When Zn2HgS3 (space group P3m1) is calculated with Stillinger-Weber (force field), the Hill-averaged shear modulus G_H is 27.03 GPa, the VRH-averaged elastic modulus E is 73.33 GPa, the elastic stiffness c11 is 127.5 GPa, the elastic stiffness c12 is 65.49 GPa, the elastic stiffness c13 is 63.39 GPa and the elastic stiffness c33 is 126.1 GPa.